Computed values

Within DFT-r2SCAN, HgGeF$_{6}$ [R-3] is found to have a bulk modulus B of 28 GPa.
Ru$_{4}$Si$_{3}$ [Pnma] was studied in DFT-r2SCAN, where its mode Grüneisen parameter of the highest-frequency zone-center phonon equals 1.77, its frequency shift per unit pressure of the highest Gamma-point phonon equals 2.93 cm⁻¹ per GPa, its highest Γ-point phonon frequency without LO–TO splitting equals 402 1/cm, its pressure-induced shift rate of the highest-frequency Raman peak equals 2.93 cm⁻¹ per GPa, its bulk modulus from hydrostatic compression equals 243 GPa and its hardening of the highest Raman-active phonon for 1% linear compression equals 21.3 1/cm.